First-principles data

Crystal, Symmetry, Case, measured, Method, Remark, Result
TiGeO4, I-4, -, -, DFT (PBEsol), "doubtful: the pseudopotential, basis or grid may have caused an error", spectral reflectance at 589 nm 7.427 %; real refractive index (589 nm) 1.749
PdTe2, Pa-3, at 4 GPa, -, rMS-RPBEl, -, spectral reflectance at 589 nm 62.24 %; real refractive index (589 nm) 2.829; extinction coefficient κ (λ = 589 nm) 3.913; real refractive index (193 nm) 1.538; extinction coefficient κ (λ = 193 nm) 1.903
pyrite-type TiO2, -, -, "TiO2 (anatase, I41/amd): refractive index = 2.5", G0W0+BSE, -, spectral reflectance at 589 nm 26.74 %; real refractive index (589 nm) 3.142
Ru2BiO6, P-31m, "+3% biaxial strain parallel to (0001), zero out-of-plane strain", -, DFT (PBEsol), -, spectral reflectance at 589 nm 25.24 %; real refractive index (589 nm) 2.738; extinction coefficient κ (λ = 589 nm) 0.822; real refractive index (193 nm) 1.958; extinction coefficient κ (λ = 193 nm) 1.670
MgGa2SiO6, R3, -, -, HSE06+BSE, -, spectral reflectance at 589 nm 10.12 %; real refractive index (589 nm) 1.933
Mn5Co, P-62m, +4.5% shear strain between [0001] and [11-20], -, DFT (PBEsol), -, spectral reflectance at 589 nm 72.91 %; real refractive index (589 nm) 4.830
Pt5Au, Cmmm, -, -, r2SCAN meta-GGA, -, spectral reflectance at 589 nm 75.21 %; real refractive index (589 nm) 2.002; real refractive index (193 nm) 1.556; extinction coefficient κ (λ = 193 nm) 1.252
MoSn2S2Se4, P3m1, at 1.5 GPa, -, r2SCAN+rVV10, -, spectral reflectance at 589 nm 27.97 %; real refractive index (589 nm) 3.143; extinction coefficient κ (λ = 589 nm) 0.537; real refractive index (193 nm) 2.242; extinction coefficient κ (λ = 193 nm) 2.289
Nb2WSi3C6, P3m1, -, -, r2SCAN meta-GGA, -, spectral reflectance at 589 nm 33.10 %; real refractive index (589 nm) 2.606; extinction coefficient κ (λ = 589 nm) 1.605; real refractive index (193 nm) 2.503; extinction coefficient κ (λ = 193 nm) 1.876
FePdP, P4/nmm, -, -, revTPSS, -, spectral reflectance at 589 nm 47.07 %; real refractive index (589 nm) 3.335; extinction coefficient κ (λ = 589 nm) 2.532; real refractive index (193 nm) 2.033; extinction coefficient κ (λ = 193 nm) 1.569
Pb3SnSe3Te, Amm2, -1% equibiaxial strain in (001), -, DFT (PBEsol), -, spectral reflectance at 589 nm 64.76 %; real refractive index (589 nm) 5.545; extinction coefficient κ (λ = 589 nm) 4.483; real refractive index (193 nm) 1.319; extinction coefficient κ (λ = 193 nm) 1.415
V5Ru4Pt, P4/mmm, -, -, r2SCAN meta-GGA, -, spectral reflectance at 589 nm 56.83 %; real refractive index (589 nm) 3.661; extinction coefficient κ (λ = 589 nm) 3.492; real refractive index (193 nm) 0.923; extinction coefficient κ (λ = 193 nm) 2.710
AuZn5, Cmmm, -, -, AM05, -, spectral reflectance at 589 nm 84.07 %; real refractive index (589 nm) 1.327; extinction coefficient κ (λ = 589 nm) 5.284; real refractive index (193 nm) 0.658; extinction coefficient κ (λ = 193 nm) 1.761
TaAs, Pnma, -, -, r2SCAN meta-GGA, -, spectral reflectance at 589 nm 46.73 %; real refractive index (589 nm) 3.624; real refractive index (193 nm) 2.298; extinction coefficient κ (λ = 193 nm) 2.521
BTe, P-3m1, in the BSe lattice, -, rev-vdW-DF2, -, spectral reflectance at 589 nm 33.88 %; real refractive index (589 nm) 3.782; extinction coefficient κ (λ = 589 nm) 0.120; real refractive index (193 nm) 1.830; extinction coefficient κ (λ = 193 nm) 2.761
body-centered tetragonal In, -, "+3% [001] uniaxial strain, lateral dimensions fixed", unstrained In (I4/mmm): refractive index = 1 (at 488 nm), TM, -, spectral reflectance at 589 nm 90.91 %; real refractive index (589 nm) 0.952; extinction coefficient κ (λ = 589 nm) 6.171; real refractive index (193 nm) 0.092; extinction coefficient κ (λ = 193 nm) 1.772
Y4P3Bi, Pm-3m, -, -, MS2, -, spectral reflectance at 589 nm 36.38 %; real refractive index (589 nm) 3.155; extinction coefficient κ (λ = 589 nm) 1.604; real refractive index (193 nm) 1.671; extinction coefficient κ (λ = 193 nm) 1.976
GaSb3S3Te3, Pm, -, -, r2SCAN+rVV10, -, spectral reflectance at 589 nm 53.96 %; real refractive index (589 nm) 4.634; extinction coefficient κ (λ = 589 nm) 2.919; real refractive index (193 nm) 1.194; extinction coefficient κ (λ = 193 nm) 1.728
TiRuIr2Si5, P3m1, in the TiRuNi2Si5 lattice, -, r2SCAN meta-GGA, -, spectral reflectance at 589 nm 45.94 %; real refractive index (589 nm) 2.431; extinction coefficient κ (λ = 589 nm) 2.493; real refractive index (193 nm) 2.665; extinction coefficient κ (λ = 193 nm) 2.017
AgZn2GaO4, C2, -, -, HSE06 hybrid DFT, -, spectral reflectance at 589 nm 12.03 %; real refractive index (589 nm) 2.025; extinction coefficient κ (λ = 589 nm) 0.238; real refractive index (193 nm) 1.987; extinction coefficient κ (λ = 193 nm) 0.428
TiAsTe4, P2/m, -, -, rev-vdW-DF2, -, spectral reflectance at 589 nm 42.88 %; real refractive index (589 nm) 3.369; extinction coefficient κ (λ = 589 nm) 2.122; real refractive index (193 nm) 1.537; extinction coefficient κ (λ = 193 nm) 1.266
AgCu2O4, Imma, -, -, r2SCAN meta-GGA, -, spectral reflectance at 589 nm 35.80 %; real refractive index (589 nm) 2.756; extinction coefficient κ (λ = 589 nm) 1.751; real refractive index (193 nm) 1.672; extinction coefficient κ (λ = 193 nm) 1.010
MgAl2PbO6, P-3m1, -, -, LAK, -, spectral reflectance at 589 nm 7.291 %; real refractive index (589 nm) 1.717; extinction coefficient κ (λ = 589 nm) 0.163; real refractive index (193 nm) 1.935; extinction coefficient κ (λ = 193 nm) 0.504
Mg2Y3, P4/mmm, -, -, DFT-LDA, -, spectral reflectance at 589 nm 56.99 %; real refractive index (589 nm) 2.801; extinction coefficient κ (λ = 589 nm) 3.406; extinction coefficient κ (λ = 193 nm) 2.014
Ta6GaSi, P-6m2, -, -, DFT-LDA, -, spectral reflectance at 589 nm 57.27 %; real refractive index (589 nm) 3.675; extinction coefficient κ (λ = 589 nm) 3.542; real refractive index (193 nm) 1.814; extinction coefficient κ (λ = 193 nm) 2.632
Sr2InAg4Ga3, P-4m2, -, -, MS0, doubtful, spectral reflectance at 589 nm 76.21 %; extinction coefficient κ (λ = 589 nm) 4.076
AgSbSn, R-3m, -, -, DFT (PBEsol), -, spectral reflectance at 589 nm 83.63 %; real refractive index (589 nm) 1.163; extinction coefficient κ (λ = 589 nm) 4.872; real refractive index (193 nm) 0.671; extinction coefficient κ (λ = 193 nm) 1.954
NiSeO, P213, -, -, BEEF-vdW, -, spectral reflectance at 589 nm 50.45 %; real refractive index (589 nm) 2.521; extinction coefficient κ (λ = 589 nm) 2.820; real refractive index (193 nm) 1.925; extinction coefficient κ (λ = 193 nm) 0.910
Sr2Pd2GeSi, P4mm, -, -, DFT (PBEsol), -, spectral reflectance at 589 nm 56.54 %; real refractive index (589 nm) 1.556; extinction coefficient κ (λ = 589 nm) 2.791; real refractive index (193 nm) 1.460; extinction coefficient κ (λ = 193 nm) 1.486
CaAu4P2, R-3m, -, -, r2SCAN meta-GGA, -, spectral reflectance at 589 nm 49.52 %; real refractive index (589 nm) 3.311; extinction coefficient κ (λ = 589 nm) 2.766; real refractive index (193 nm) 1.609; extinction coefficient κ (λ = 193 nm) 1.803
Ti4B3C, Pm-3m, -, -, DFT (PBEsol), -, spectral reflectance at 589 nm 47.24 %; real refractive index (589 nm) 2.489; extinction coefficient κ (λ = 589 nm) 2.588; real refractive index (193 nm) 1.682; extinction coefficient κ (λ = 193 nm) 2.873
Ti2WMoS8, Pmm2, -, -, SCAN, -, spectral reflectance at 589 nm 32.38 %; real refractive index (589 nm) 3.480; real refractive index (193 nm) 1.590; extinction coefficient κ (λ = 193 nm) 2.158